According to r2SCAN, rhombohedral Cs2BaSe2O6 (R-3m) has a density of 4.54 g cm⁻³, an E_hull (compound itself excluded from the hull) of 35 meV atom⁻¹ and a cohesion energy of 4.09 eV per atom.